Task: estimate the r2SCAN+rVV10 result for polar orthorhombic (Pca21) Hf0.5Zr0.5O2 with Gd on 12.5% of the cation sites and F on 6.25% of the anion sites (stress-free, one quasi-random Hf14Zr14Gd4O60F4 cell).
Answer: average Bader charge of Gd 2.22 e, average Bader charge of Hf 2.73 e, average Bader charge of Zr 2.69 e, average Bader charge of O -1.36 e and average Bader charge of F -0.82 e